Simulation summary

- Ti2Pd2NiCuZn2 (P-4m2): HSEsol+SOC volume per atom 14 Å3/atom
- MnAg2 (P4/nmm): OFR2 (remark: not the ground state) volume per atom 16 Å3/atom
- N2OZr2 (C2/m): r2SCAN volume per atom 15 Å3/atom
- AgBSe2 (Cc), at 4 GPa: HSE06 volume per atom 20 Å3/atom